When an O atom (bonded to 1 Ga and 3 Zn at 1.87 to 2.43 Å) in InGaZnO4 (amorphous, quench rate = 270 K/ps) (defect-free, melt-quenched sample 6) is calculated with r2SCAN with semicore states (remark: such values missed their lab check; a learned potential made the glass), the quadrupole coupling C_Q of ¹⁷O is -3.47 MHz.